{"formula": "zirconium nitride (ZrN)", "sg": "Fm-3m", "case": "one added atom of osmium, having taken the site of one N, which it pushed off", "xc": "DFT (r2SCAN)", "Bader charge on Os [e]": -1.45, "atomic magnetic moment of osmium [Bohr magnetons]": 0, "relaxation volume [Å^3]": 27.4, "closest Os-N contact [angstrom]": 1.96, "closest Os-Zr contact [angstrom]": 2.40}
{"formula": "zirconium boride (ZrB2)", "sg": "P6/mmm", "case": "Os diffusion by exchange with a vacancy, on Zr's site, paired with a vacancy of Zr", "xc": "DFT (r2SCAN)", "net atomic charge of Os from Bader analysis, lowest-energy state [e]": 0.15, "magnetic moment of the osmium atom in the minimum-energy configuration [Bohr magnetons]": 0, "relaxation volume Ω_rel of the lowest-energy state [Å^3]": -10.6, "shortest Os–B interatomic distance in the most stable configuration [angstrom]": 2.44, "shortest Os–Zr interatomic distance in the most stable configuration [angstrom]": 3.08}